| compound | space group | method | result |
|---|---|---|---|
| MgZn2MoN4 | I-42m | r2SCAN meta-GGA | number of 3d electrons per zinc atom in filled states 9.9; centroid of the occupied Zn 3d PDOS (E_VBM = 0) -5.52 eV; number of 4d electrons per molybdenum atom in filled states 3.8; centroid of the occupied Mo 4d PDOS (E_VBM = 0) -3.74 eV; number of 2p electrons per nitrogen atom in filled states 4.5; centroid of the occupied N 2p PDOS (E_VBM = 0) -2.55 eV |
| Rb2C3O3N3H | Cmcm | r2SCAN meta-GGA | number of 2p electrons per nitrogen atom in filled states 3.9; centroid of the occupied N 2p PDOS (E_VBM = 0) -3.68 eV; number of 1s electrons per hydrogen atom in filled states 0.5; centroid of the occupied H 1s PDOS (E_VBM = 0) -8.03 eV |
| Ti2W | P-3m1 | r2SCAN meta-GGA | number of 3d electrons per titanium atom in filled states 2.9; Ti 3d-band center vs. EF (occupied states) -1.32 eV; number of 5d electrons per tungsten atom in filled states 5.2; W 5d-band center vs. EF (occupied states) -1.70 eV |
| Cs5Am2S4AtCl8 | Immm | r²SCAN+rVV10 | number of 5p electrons per cesium atom in filled states 6.0; centroid of the occupied Cs 5p PDOS (E_VBM = 0) -7.01 eV; number of 6d electrons per americium atom in filled states 2.0; number of 5f electrons per americium atom in filled states 6.3; centroid of the occupied Am 5f PDOS (E_VBM = 0) -0.77 eV; number of 3p electrons per sulfur atom in filled states 4.2 |